Simulation summary

When the (110) Heusler InCu2Lu surface (Fm-3m, #225) (t_film = 9.3 Å) is calculated with DFT (PBE), the near-Fermi-level density of states (DOS, window half-width ≈ 0.2 eV) is 0.528 states/eV per atom. When the (111) surface of NiSi2 (Fm-3m) (9.4 Å film) is calculated with LDA (VWN), the near-Fermi-level density of states (DOS, window half-width ≈ 0.2 eV) is 0.329 states/eV per atom. When the (001) PtIrSi2 surface (P2_1/m, #11) (t_film = 12.1 Å) is calculated with DFT (PBEsol), the near-Fermi-level density of states (DOS, window half-width ≈ 0.2 eV) is 0.307 states/eV per atom. We ran PBE+D3(BJ) on a freestanding sheet of ordered Zr0.5Ti0.5Se2 (P2/m, #10) (thickness of 2 layers) (remark: doubtful) and found that its near-Fermi-level density of states (DOS, window half-width ≈ 0.2 eV) is 0.165 states/eV per atom. When a slab cut parallel to the (11-20) plane of CuAl (around 8 Å thick, {110} surface in the parent cubic setting, substitutional Pt on the outermost Cu sites) is calculated with r2SCAN meta-GGA (remark: doubtful), the near-Fermi-level density of states (DOS, window half-width ≈ 0.2 eV) is 0.335 states/eV per atom. We ran DFT (PBE) on the (100) surface of TaRe (Cmmm) (11.0 Å film) and found that its near-Fermi-level density of states (DOS, window half-width ≈ 0.2 eV) is 0.826 states/eV per atom. We ran DFT-LDA on a freestanding sheet of ordered CuS0.5Te0.5 (P4mm, #99) (thickness of 3 layers) and found that its near-Fermi-level density of states (DOS, window half-width ≈ 0.2 eV) is 0.631 states/eV per atom. We ran DFT (PBE) on the (010) MoW2 surface (Cmmm, #65) (t_film = 4.8 Å) and found that its near-Fermi-level density of states (DOS, window half-width ≈ 0.2 eV) is 1.937 states/eV per atom. We ran DFT (PBE) on the (001) MnP-type nickel monosilicide surface (t_film = 11.2 Å) and found that its near-Fermi-level density of states (DOS, window half-width ≈ 0.2 eV) is 0.390 states/eV per atom. When the (110) MoPAs surface (Cmc2_1, #36) (t_film = 12.4 Å) is calculated with DFT-LDA, the near-Fermi-level density of states (DOS, window half-width ≈ 0.2 eV) is 0.511 states/eV per atom. When the (110) NiNbSi surface (F-43m, #216) (t_film = 10.0 Å) is calculated with WC (remark: doubtful), the near-Fermi-level density of states (DOS, window half-width ≈ 0.2 eV) is 0.439 states/eV per atom. When a freestanding sheet of 4Hc-tantalum(IV) selenide (thickness of 2 layers) is calculated with rev-vdW-DF2, the near-Fermi-level density of states (DOS, window half-width ≈ 0.2 eV) is 0.786 states/eV per atom. We ran DFT (PBE) on the (010) TiTaO4 surface (Cmmm, #65) (t_film = 13.6 Å) and found that its near-Fermi-level density of states (DOS, window half-width ≈ 0.2 eV) is 0.415 states/eV per atom, its spin polarization ratio near the Fermi energy is 69.86 % and its highest spin magnetic moment among all atomic sites is 0.561 μB. When the (11-20) CuPt-type GaAs0.5Sb0.5 surface (t_film = 6.3 Å) is calculated with DFT (PBEsol) (remark: doubtful), the near-Fermi-level density of states (DOS, window half-width ≈ 0.2 eV) is 0.078 states/eV per atom. We ran DFT (PBE) on IrCuAl2 (Cmme) and found that its near-Fermi-level density of states (DOS, window half-width ≈ 0.2 eV) is 0.083 states/eV per atom. We ran DFT (PBE) on the (11-20) surface of TaWN2 (P3m1) (7.6 Å film) (remark: doubtful: the cells may differ in a second way, such as a distortion that only some of them made, so their differences needn't come from the stated change) and found that its near-Fermi-level density of states (DOS, window half-width ≈ 0.2 eV) is 0.442 states/eV per atom. We ran rev-vdW-DF2 on the (11-20) NbHfCN surface (R3m, #160) (t_film = 9.4 Å) (remark: doubtful) and found that its near-Fermi-level density of states (DOS, window half-width ≈ 0.2 eV) is 0.287 states/eV per atom. When the (10-10) PbCdPd4La2 surface (P-3m1, #164) (t_film = 4.0 Å) is calculated with revPBE, the near-Fermi-level density of states (DOS, window half-width ≈ 0.2 eV) is 0.711 states/eV per atom. When MoNbAs2 (P-3m1) is calculated with r2SCAN+SOC, the near-Fermi-level density of states (DOS, window half-width ≈ 0.2 eV) is 0.435 states/eV per atom and the mean Fermi speed is 4.295 10⁵ m/s. When the (10-10) SrAs surface (P-62m, #189) (t_film = 7.1 Å) is calculated with DFT (PBE) (remark: doubtful), the near-Fermi-level density of states (DOS, window half-width ≈ 0.2 eV) is 0.392 states/eV per atom. When the (100) surface of W2MoSi6 (Fmmm) (6.8 Å film) is calculated with DFT (PBEsol), the near-Fermi-level density of states (DOS, window half-width ≈ 0.2 eV) is 0.689 states/eV per atom. We ran DFT (PBE) on the (110) Ga2MnTi surface (Pmmm, #47) (t_film = 8.8 Å) (remark: doubtful) and found that its near-Fermi-level density of states (DOS, window half-width ≈ 0.2 eV) is 0.844 states/eV per atom, its spin polarization ratio near the Fermi energy is -7.37 % and its highest spin magnetic moment among all atomic sites is 2.845 μB. When the (110) surface of NiO (Fm-3m) (5.8 Å film) is calculated with DFT (PBEsol) (remark: not the ground state), the near-Fermi-level density of states (DOS, window half-width ≈ 0.2 eV) is 0.792 states/eV per atom. When the (100) MnRbTe2 surface (I-4m2, #119) (t_film = 8.6 Å) is calculated with AM05, the near-Fermi-level density of states (DOS, window half-width ≈ 0.2 eV) is 0.399 states/eV per atom, the spin polarization ratio near the Fermi energy is 59.16 % and the highest spin magnetic moment among all atomic sites is 4.207 μB. We ran PW91 on the (10-10) surface of RhRu2 (P-3m1) (11.7 Å film) and found that its near-Fermi-level density of states (DOS, window half-width ≈ 0.2 eV) is 1.310 states/eV per atom. We ran DFT (PBEsol) on the (001) surface of C54 TiSi2 (Fddd) (10.6 Å film) and found that its near-Fermi-level density of states (DOS, window half-width ≈ 0.2 eV) is 0.586 states/eV per atom. We ran DFT (PBEsol) on TiNbN2 (P-3m1, #164) and found that its near-Fermi-level density of states (DOS, window half-width ≈ 0.2 eV) is 0.689 states/eV per atom and its mean Fermi speed is 3.030 10⁵ m/s. When the (11-20) AlB2-type hafnium diboride surface (t_film = 4.7 Å) is calculated with DFT-LDA, the near-Fermi-level density of states (DOS, window half-width ≈ 0.2 eV) is 0.390 states/eV per atom. When the (110) surface of Nb (Im-3m) (9.4 Å film) is calculated with DFT-LDA, the near-Fermi-level density of states (DOS, window half-width ≈ 0.2 eV) is 1.343 states/eV per atom. We ran DFT (PBE) on Ni2CoMn (Pmmm, #47) (remark: doubtful) and found that its near-Fermi-level density of states (DOS, window half-width ≈ 0.2 eV) is 0.918 states/eV per atom, its mean Fermi speed is 2.674 10⁵ m/s and its spin polarization ratio near the Fermi energy is -24.51 %. We ran DFT (PBE) on the (010) GeSi4C surface (Imm2, #44) (t_film = 5.4 Å) and found that its near-Fermi-level density of states (DOS, window half-width ≈ 0.2 eV) is 0.461 states/eV per atom. When the (11-20) AlNb4TiC2 surface (P-6m2, #187) (t_film = 7.7 Å) is calculated with vdW-DF-cx, the near-Fermi-level density of states (DOS, window half-width ≈ 0.2 eV) is 0.757 states/eV per atom.